Computed values

harmonic transition-state theory on rev-vdW-DF2 gives the reaction Si2H6* → SiH3SiH2* + H* on Si-terminated Mo3Si(110) precovered with 8.9 Cl per nm² (1.35 nm² cell) (remark: this method missed its lab check on clean surfaces' barriers; the layer rearranges into a higher form than its reference, and a lower one may exist; no saddle, and the path may rise further) a log10 of the reverse rate constant in s⁻¹ at 300 °C, per site at unit coverages of 8.3 and a log10 of the reactive uptake coefficient at 300 °C, excluding site blocking by the layer of -11.4.
HSE06 gives a Ga vacancy near the interface of Al2O3 on Ga-terminated GaAs(001) (0.8 Å into the GaAs from interface 1, the upper cation-terminated (001) face of GaAs against Al2O3, at a site bonded to 2 As + 2 O) (remark: one site in one model) a net spin moment of the cell at charge +1 of 0.00 μB and a shortest O-As distance across the vacancy in charge state +1 of 1.83 Å.
LC-ωPBE-D3(BJ)/SMD//B3LYP-D4 predicts that the aqueous cleavage of the Ge-Si bond of GeH3-SiH3 (a cluster model of SiGe) by F⁻ with NH4⁺ (3 further explicit waters, etchant at 1 mol/L, its parts already together, an alternative to the lowest path found, direct path with no adduct) (remark: this method missed its lab check; rough, as a constrained structure stands in for a saddle; ωB97M-V's barriers for Ge and SiGe are far above those from measured etch rates) has a ΔG‡ at 25 °C (maximum rise in G from the reactants or any prior minimum) of 182.9 kJ mol⁻¹.
r²SCAN on HSE06 geometries predicts that the N-N pair (NO–NO) in rutile GeO2 (space group #136) (charge +1, spin 1/2, about C1 symmetry, nucleus: O with 3 Ge at 1.85 to 1.93 Å, 2.43 Å from the atom with the most spin) (remark: this charge is never the stable one; in a test radical the isotropic part was over 25% off the all-electron value) has an isotropic part of the ¹⁷O hyperfine tensor of -10.7 MHz and a ¹⁷O dipolar hyperfine coupling T (A∥ = a_iso + 2T) of -5.12 MHz.
RPBE//rev-vdW-DF2 gives AlH(CH3)2* → AlH(CH3)* + CH3* on Cp-precovered (2.4 nm⁻²) Al/Ni-terminated NiAl(110) (1.64 nm² cell) (remark: the layer rearranges into a higher form than its reference, and a lower one may exist; the search may have missed a lower arrangement of the layer) an activation energy from the adsorbed reactant of 0.68 eV.
rev-vdW-DF2//r²SCAN+rVV10 predicts that the reaction O-Ni(C5H5)* + H2S → O-Ni(SH)* + CpH (co-reactant's ligand exchange; following O-H* + NiCp2 → O-Ni(C5H5)* + CpH; the grafted Ni is bonded to one O of the surface) on α-cristobalite SiO2(101) with 4.9 single Si-OH groups per nm² (1.63 nm² cell) (remark: not checked against measurements) has a ΔE_ads before reaction (negative if bound) of -0.73 eV, an energy of the separated products relative to the separated reactants of 0.73 eV, a reaction energy ΔE, separated reactants → separated products, at the most favorable site found of 0.59 eV, an energy of the adsorbed products relative to the separated reactants, before desorption of -0.95 eV and an energy required to desorb the gaseous product of 1.68 eV.
r²SCAN+rVV10 predicts that the etch reaction CuCl2(s) + H2O(g) → CuCl(OH)(g) + HCl(g) of bulk solid phase of CuCl2 (space group C2/m) has an energy change of the overall reaction per etched atom of 2.76 eV.
PBEsol gives a 5-atom Zn cluster on TiN(111) capped by 1 ML F occupying the N sites of the following layer (lowest form found, unreacted with the surface) (remark: the same calculation in r2SCAN+rVV10 missed its lab check; a larger cell may hold a lower, longer shape; an idealized termination) a −E_form per atom of the adsorbed cluster, relative to isolated adatoms (positive = stable) of 0.37 eV, an E_(N−1) + E_1 − E_N (adsorbed clusters and isolated adatom) of 0.33 eV, a per-atom energy with the bulk metal as zero of 1.19 eV, an E_b = (E_slab + n E_atom − E_cluster/slab)/n of 0.39 eV and a binding energy relative to separate adsorbed clusters of 3 and 2 atoms (positive if bound) of 1.16 eV.
rev-vdW-DF2//r²SCAN+rVV10 gives initially bare tetragonal SrTiO3(001), TiO2-ended, after adsorbing 14.9 HCl per nm² (1.21 nm² cell) (remark: a rebuilt layer, which a real surface needn't reach) a vacuum level shift relative to the unmodified surface, referenced to the electrostatic potential deep in the slab of 2.26 eV.
ωB97X-D3(BJ) predicts that the reactant complex of the gas-phase ligand exchange Ti(CH3CH(CH3)O)4 + Al(CH3)3 → Ti(CH3CH(CH3)O)3(CH3) + Al(CH3CH(CH3)O)(CH3)2 (singlet) has a relative entropy at 298 K and 1 bar (vs. separated reactants) of -192.2 J/(mol K) and a Hirshfeld group charge Q of the atoms originating from the first reactant of 0.28 e.
rev-vdW-DF2 predicts that CCCC(C)O* dissociating to CCCCC* + O* on Al/Cu-terminated θ-CuAl2(101) (remark: the surface itself rearranges) has a carbon-oxygen distance in the activated complex (bond being broken) of 1.86 Å, a ν‡ (magnitude of the imaginary frequency, fixed slab) of 433 cm⁻¹, a Bader charge on the adsorbate in the transition state (net) of -4.48 e and an E_ZPE(TS) − E_ZPE(IS) of -0.08 eV.
HISS gives a Ge•(Si₂Ge) dangling bond near the relaxed Si0.25Ge0.75(001)/SiO2 boundary (0.9 Å into the Si0.25Ge0.75 from interface 1, total charge 0, reaction: Ge-H + H2O → Ge-OH + H2) (remark: one path at one site in one model; the reactants have a lower arrangement; not checked against measurements) an E_rel of the initial state (ref. charge-neutral passivated site alone and free H2O) of -0.06 eV.
DD-RSH-CAM gives Mo at an interstitial site (Mo(i)) in Al7BN8 (space group #8) (an ordered alloy) (remark: a lower state may be missing; this method missed its lab check on levels) a zero-phonon line (ZPL) for electron capture at q = +1 of 2.98 eV, a reorganisation energy λ for electron capture by a centre of charge +1 of 0.82 eV, an average phonon energy for electron capture in charge state +1 of 107 meV, a lower bound on the electron–phonon coupling strength (Huang–Rhys S) for electron capture at defect charge +1 of 7.7, a classical NMP barrier (e⁻ capture, initial charge state +1) of 1.41 eV and a PL peak position for radiative electron capture by the +1 charge state of 2.16 eV.
optB88-vdW//rev-vdW-DF2 predicts that the step Ru(acac)2(CO)2* → Ru(acac)(CO)2* + acac* on an Ru(10-15) slab carrying 5.9 preadsorbed O per nm² (1.69 nm² cell, acac: acetylacetonate) (remark: the same calculation in rev-vdW-DF2 missed its lab check on clean surfaces' barriers; the layer rearranges into a higher form than its reference, and a lower one may exist; the search may have missed a lower arrangement of the layer; DFT didn't follow the whole path) has an activation energy from the adsorbed reactant of 1.11 eV and an apparent activation barrier, referenced to the gas-phase reactant of -1.03 eV.
PBEsol on HSE06 geometries gives the H-La pair (H(i)–La(Zr)) in m-ZrO2 (charge -1, spin 1/2, about C1 symmetry, nucleus: Zr with 7 O at 2.04 to 2.26 Å, 3.34 Å from the atom with the most spin) (remark: hardly checked against measurements for such a metal; this charge is never the stable one; much of the isotropic part may be the PAW potential's error; the isotropic part is numerically unsure by about 3 MHz; the orbital term is left out, and may be large; the isotropic part lacks core polarization) a ⁹¹Zr Fermi contact term A_iso of 4.95 MHz.
r²SCAN on r²SCAN+rVV10 geometries predicts that a free-standing (001) film of 6 cation layers cut from monoclinic (P21/c) Hf0.5Zr0.5O2 (Hf and Zr in alternate planes, 2×1 cell, bare, doped with 2 Sm for Hf and 1 O vacancy per 53 Å² cell, dopants in the second cation layer at the face with the lower vacuum level before doping) (remark: not checked against measurements) has a Sm doping energy relative to bixbyite Sm2O3 as reactant and monoclinic HfO2 as product of 0.570 eV per Sm and a change in the vacuum-level step ΔE_vac due to doping (high-E_vac minus low-E_vac surface, labeled before doping) of 0.69 eV.
rev-vdW-DF2 gives the reaction Hf(HN(CH3)2)(N(CH3)2)(NH2)(Cp)* → Hf(N(CH3)2)(NH2)(Cp)* + HN(CH3)2* on Hf/N-terminated HfN(100) (remark: this method missed its lab check; the barrier may be far too high, as the path may not begin at the reactant's lowest pose; no saddle, as the path falls straight to the products) an E_max(proposed path) − E(adsorbed reactant) of 0.45 eV.
r²SCAN on HSE06 geometries predicts that the Si-Ca pair (SiGa–CaGa) in wurtzite GaN (space group #186) (charge +1, spin 1/2, about C1 symmetry, nucleus: Ga with 4 N at 1.92 to 1.98 Å, 1.98 Å from the atom with the most spin) (remark: the isotropic part lacks core polarization; in a test radical the isotropic part was over 25% off the all-electron value) has a ⁶⁹Ga isotropic hyperfine coupling of -83.0 MHz and a ⁶⁹Ga anisotropic hyperfine parameter b (A∥ = a + 2b) of -2.20 MHz.
B3LYP-D4/C-PCM gives the first intermediate in the aqueous cleavage of the Si-Si bond of Si(OH)3-Si(SiH3)(GeH3)2 (a cluster model of SiGe) by F⁻ (3 further explicit waters, etchant at 1 mol/L, associative path; at this point: adduct) an internuclear distance of the scissile Si–Si bond to the leaving group of 2.359 Å, a d(Si–F) of the new bond of 1.831 Å and a new bond–leaving group bond angle of 87 °.
ωB97X-D3(BJ) gives the gas-phase oxidative addition of H2S to Rh(CH2CHCH2)(CO) to form RhH(CH2CHCH2)(SH)(CO) a Hirshfeld charge on Rh in the product of 0.31 e.
HSE06 gives Ga on Si's site in HfSiO4 (space group I41/amd) (remark: this charge state isn't settled) a minimum Ga–O interatomic distance in charge state +1 of 1.73 Å and a displacement of Ga from the lattice site in charge state +1 of 0.28 Å.
r2SCAN predicts that the Mg-Ge pair (MgIn–GeIn) in c-In2O3 (charge 0, on the In site with 6 O at 2.18 Å and the In site with 6 O at 2.13 to 2.23 Å) has an atoms-in-molecules (AIM) charge of one oxygen atom 1.3 Å from the defect's center of -1.33 e, an atoms-in-molecules (AIM) charge of one oxygen atom 1.4 Å from the defect's center of -1.32 e, an atoms-in-molecules (AIM) charge of one oxygen atom 2.5 Å from the defect's center of -1.29 e, a 3-atom average of the O net atomic charge (Bader) at 2.7 Å from the defect center of -1.32 e, a 2-atom average of the In net atomic charge (Bader) at 2.8 Å from the defect center of 1.93 e and an atoms-in-molecules (AIM) charge of one oxygen atom 3.1 Å from the defect's center of -1.34 e.
r2SCAN gives Mg replacing Si at a (011) twin boundary in NiSi (MnP-type) (1.51 solute atoms per nm²) (remark: the solute's site lies off the boundary plane) a nearest-neighbour Mg–Ni spacing (minimum) of 2.44 Å, a nearest-neighbour Mg–Si spacing (minimum) of 2.73 Å, a Bader charge q_B of the Mg impurity of 1.58 e and a grain boundary expansion relative to the clean boundary, measured along the boundary normal of 0.05 Å.
HSE06 on r²SCAN+rVV10 geometries predicts that a freestanding Hf0.5Zr0.5O2 membrane with (001) faces and 4 cation layers, derived from the polar oIII polymorph (Pca2_1) (polar axis c, Hf and Zr in alternate planes, with 2 H2O taken up on each face per 26 Å² cell) (remark: not checked against measurements; it may have no barrier to the lower form; sensitive to the arrangement of H; only metastable; the k-mesh can miss a band edge) has an electron affinity χ of the positively poled surface, referenced to the bulk conduction band minimum of -0.30 eV and an E_vac − E_CBM(bulk) at the negative polar face of 0.36 eV.
r²SCAN with HSE06 band edges gives Fe substituting for Al (FeAl) in ordered In0.25Al0.75As (space group #215) (an ordered alloy, in the growth that favours it most, with chemical potentials relative to the elements of -0.04 eV for Fe and -1.07 eV for Al) (remark: the defect may not keep this charge in a larger cell; not checked against measurements) a defect formation energy of the +2 charge state for E_F at the valence band edge of 1.53 eV.
transition-state theory on RPBE with PBEsol's prefactor gives a single chromium adatom at the B-type step edge, with its triangular microfacet, on platinum (111) (remark: the same calculation in r2SCAN+rVV10 missed its lab check on barriers) a k_terrace per path for hopping (T = 25 °C) of 6.4e+09 s⁻¹, a k_terrace per path for hopping (T = 100 °C) of 2.2e+10 s⁻¹ and a k_terrace per path for hopping (T = 250 °C) of 8.7e+10 s⁻¹.
r²SCAN+rVV10 predicts that calcium- and hafnium-codoped wurtzite Al0.67Sc0.33N, with 4.17% and 4.17% of cation sites occupied, respectively (stress-free, one quasi-random Al28Sc16Hf2Ca2N48 cell, single domain) (remark: not checked against measurements) has a 33 component of the piezoelectric stress tensor e of 2.58 C/m², a 31 component of the piezoelectric stress tensor e of -0.72 C/m², a 15 component of the piezoelectric stress tensor e of -0.26 C/m² and an e31,f of -2.54 C/m².
rev-vdW-DF2 predicts that the formation of SiI2N(C(CH3)(NCH(CH3)2))(CH(CH3)2)* and I* from SiI3N(C(CH3)(NCH(CH3)2))(CH(CH3)2)* on the CoSi2(110) surface terminated by Co and Si atoms (remark: further bonds break past the saddle) has a silicon-iodine distance in the activated complex (bond being broken) of 2.99 Å, a ν‡ (magnitude of the imaginary frequency, fixed slab) of 33 cm⁻¹, a Bader charge on the adsorbate in the transition state (net) of -0.26 e and an E_ZPE(TS) − E_ZPE(IS) of -0.03 eV.
r²SCAN on r²SCAN+rVV10 geometries predicts that a freestanding Hf0.5Zr0.5O2 membrane with (111) faces and 6 cation layers, derived from the polar oIII polymorph (Pca2_1) (polar axis c, Hf and Zr in alternate planes, with 1 × (OH⁻ added on the positive face and H⁺ added on the negative face), doped with 1 La for Hf and 1 interstitial H per 45 Å² cell, dopants in the outermost cation layer at the polarization's positive face) (remark: the same calculation in r2SCAN+rVV10 missed its lab check) has an E_seg vs. slab center (negative favors segregation) of -2.587 eV per La.
LDA gives bilayer WSSe at the midpoint between AbA/BcB and AbA/CaC stacking (bottom layer S-W-Se, top layer Se-W-S, read upward) (at +4% biaxial strain, sites lettered from the bottom, anions in capitals) (remark: not checked against measurements) an energy relative to AbA BcB stacking of 19.83 meV per unit cell and a van der Waals gap (distance between facing atomic planes) of 3.200 Å.
dielectric-dependent r²SCAN hybrid on r²SCAN geometries gives Hg on Zn's site at the threading mixed (a+c) dislocation in ZnO (space group P63mc) (Burgers vector 1/3⟨11-23⟩, line along [0001], glide plane (1-100), lowest core structure found, one defect per 10.4 Å of line) (remark: the same calculation in r2SCAN missed its lab check in Si; may not be converged with the cell's size) an E_b to the dislocation (q = 0, E_b > 0 attractive) of 0.85 eV.
HSE06 predicts that H at an interstitial site in amorphous In-Ga-Zn oxide (In:Ga:Zn = 5:1:3 at. ratio) (168-atom sample no. 1, Fermi level at the conduction band minimum, against ½H2) (remark: a learned potential made the glass; the activation energy is too high, to judge by measurements) has a combined formation (lowest) and long-range migration energy, E_f + E_b, in the +1 charge state of -0.15 eV.